First-principles data

rhombohedral Ga₂In₂Sb₃P (space group R3m) (under uniaxial strain of +3% in the [112̄0] direction) was studied in DFT (LDA) (remark: doubtful: it includes the strain energy of another functional's geometry), where its elastic strain energy equals 10.52 meV per atom. An atomically thin sheet of antimony selenide (isotropic in-plane strain of +2%) was studied in DFT (PBE), where its elastic strain energy equals 2.659 meV per atom and its mean in-plane stress (σxx + σyy)/2 (negative in compression) equals 0.518 N/m. rhombohedral BST50 (space group R3m) (-2% (0001) biaxial strain) was studied in rigid-ion Morse (force field) (remark: doubtful), where its elastic strain energy equals 12.39 meV per atom and its half-trace of the in-plane stress tensor (compression negative) equals -8.266 GPa. kappa-alumina (-1.2% (010) biaxial strain) was studied in PET-OMat-S (machine-learned potential), where its elastic strain energy equals 3.132 meV per atom and its half-trace of the in-plane stress tensor (compression negative) equals -4.614 GPa. cubic Co₃VN (space group Pm3̄m) (+1% (001) biaxial strain) was studied in PET-OMat-S (machine-learned potential), where its elastic strain energy equals 2.924 meV per atom and its half-trace of the in-plane stress tensor (compression negative) equals 4.290 GPa. Within WC, Sc3InN4 (space group R-3m) (+1.5% uniaxial strain along [1-100], other dimensions held) is found to have an elastic strain energy of 3.254 meV per atom and a σ_uniaxial (tensile > 0) of 5.879 GPa. Within MACE-MPA-0 (machine-learned potential), Mg2HgZnO4 (space group P4/mmm) (+1.5% biaxial strain in the (100) plane) is found to have an elastic strain energy of 2.006 meV per atom and a half-trace of the in-plane stress tensor (compression negative) of 1.826 GPa. A sheet of GeBiSbTe4 (+1% biaxial strain in its plane) was studied in WC, where its elastic strain energy equals 1.339 meV per atom and its mean in-plane stress (σxx + σyy)/2 (negative in compression) equals 1.078 N/m. Within DFT (PBE), orthorhombic SnSi₂CGe₂ (space group Imm2) (+3.6% biaxial strain parallel to (100), zero out-of-plane strain) (remark: doubtful) is found to have an elastic strain energy of 32.16 meV per atom. monoclinic ZnHg₃Se₂TeS (space group Pm) (+1% (001) biaxial strain) was studied in AM05, where its elastic strain energy equals 1.405 meV per atom and its half-trace of the in-plane stress tensor (compression negative) equals 0.782 GPa. tetragonal BiNb (space group I4₁md) (+0.8% (001) biaxial strain) was studied in PET-MAD-S 1.6 (machine-learned potential), where its elastic strain energy equals 2.204 meV per atom and its half-trace of the in-plane stress tensor (compression negative) equals 1.897 GPa. Within DFT (PBEsol), monoclinic Bi₂Sn₂Ni₃ (space group Cm) (-2% (010) biaxial strain) is found to have an elastic strain energy of 7.502 meV per atom and a half-trace of the in-plane stress tensor (compression negative) of -3.282 GPa. wurtzite CdO (space group P63mc) (-1% biaxial strain in the (11-20) plane) was studied in DFT (PBE), where its elastic strain energy equals 0.795 meV per atom and its half-trace of the in-plane stress tensor (compression negative) equals -0.749 GPa. Within Buckingham (force field), rutile (titanium dioxide) (-1.2% (001) biaxial strain) is found to have an elastic strain energy of 4.245 meV per atom and a half-trace of the in-plane stress tensor (compression negative) of -5.695 GPa. tetragonal AlGa₂P₃ (space group I4̄m2) (uniaxial ε_[100] = +1%, ε⊥ = 0) was studied in MACE-MPA-0 (machine-learned potential), where its elastic strain energy equals 0.974 meV per atom and its σ_uniaxial (tensile > 0) equals 1.482 GPa. Within revPBE, an atomically thin sheet of W₃Se₅S (isotropic in-plane strain of +0.5%) is found to have an elastic strain energy of 0.593 meV per atom and a mean in-plane stress (σxx + σyy)/2 (negative in compression) of 0.706 N/m.